DFT results

Compound	Symmetry	Theory	Formation energy [eV/atom]
Bi2Mg2Ca	P-3m1, #164	OFR2	-0.62